Computed values

Au2BrI (P42cm), sheet, 1 layer by HSE06+BSE -> binding energy E_bind of the lowest momentum-direct exciton 0.888 eV, optical gap (lowest bright exciton) 2.571 eV
silver(II) fluoride (AgF₂), (010) slab, ~11 Å thick, outermost F replaced by I by r2SCAN meta-GGA -> workfunction 5.11 eV
Cr (Im-3m), Sb substituting for Cr, 1 in 32 by r2SCAN+rVV10 -> substitution energy E_sub 1.13 eV
Mg₂Pd₃Zn₄ (001) (C2/m, #12), 15.0 Å thick layer by DFT (PBEsol) -> N(E) within ~0.2 eV of EF 0.324 states/eV per atom